Computed values

HSE gives iridium replacing gallium in cubic Al<sub>3</sub>GaP<sub>4</sub> (space group P-43m, #215) (an ordered alloy) a nearest-neighbour Ir–P distance, charge state -1 of 2.33 Å and an off-center displacement of Ir (charge state -1) of 0.00 Å.